Simulation summary

Within a device simulation on DFT inputs, Ca2Al2O5 (Ima2) (wavelength: 193, thickness: 2000, diameter: 80, bias: 5, gap: HSE06, bands: semilocal, electron mobility: 18) (remark: with an input set by hand) is found to have an electron mobility in the photodiode of 18.0 cm²/Vs.
silver zinc tin sulfide (I-42m) was studied in DFT-r2SCAN, where its BTE-calculated LTC along the a axis at 300 K using r2SCAN equals 1.58 W/m·K, its κ_L along b at 300 K (r2SCAN, phonon BTE) equals 1.58 W/m·K, its lattice thermal conductivity κ_L in the c direction at 300 K from the phonon BTE with the r2SCAN functional equals 0.84 W/m·K, its Λ_50 at 300 K (phonon BTE, r2SCAN) equals 7.4 nm, its isotopically pure average lattice thermal conductivity at 300 K (r2SCAN, BTE) equals 1.34 W/m·K and its r2SCAN BTE 4ph share of heat-carrying phonon scattering at T = 300 K equals 31.8 %.
La2Pt4AlSi3 (P-4m2) was studied in DFT-r2SCAN, where its ratio of the second-largest to the largest principal plasma energy equals 1, its solar absorptance α_s (flat surface) equals 42 %, its T_vis (daylight, 200 nm thick film) equals 0.00 %, its localized surface plasmon resonance quality factor −ε_1/ε_2 at 555 nm equals 0.00, its R(555 nm) equals 40 % and its polarised reflectance contrast ΔR at 555 nm equals 13 points.
L10 MnGa (P4/mmm) was studied in DFT-PBEsol, where its highest spin polarisation of the phonon-limited conductivity along any direction equals 0.00 %, its absolute value of the average spin polarisation of the phonon-limited current equals 0.00 % and its ρ_el-ph (T = 300 K, lowest-resistivity direction) equals 18.98 μΩ·cm.
MgHg2CdTe4 (I-42m) was studied in DFT-r2SCAN, where its average electron effective mass equals 0.08 m_0.
CaMg3SiN4 (I41/a) was studied in r²SCANh, where its static dielectric constant κ equals 13.9.
Within r²SCAN, from the Fermi surface, Sr2Rh3Ga (R-3m) is found to have an average unscreened plasma frequency of 3.80 eV.
Within DFT-HSE06, Ba2Zr7O16 (R-3) is found to have a static dielectric constant κ of 21.4.
YAlS3 (Ama2) was studied in r²SCAN, of the electrons alone, at long wavelengths, where its birefringence equals 0.306 and its RI equals 2.072.
Within DFT-r2SCAN, LaRhCu (Pnma) is found to have a formation energy of -0.48 eV atom⁻¹.
Within r²SCAN+rVV10, the (10-13) surface of Nb2AuAl3 (P63/mmc) is found to have a γ_surf of 2.38 J/m^2.
Zr3S (Cmcm) was studied in DFT-PBEsol, where its G-modulus equals 58 GPa and its E-modulus equals 151 GPa.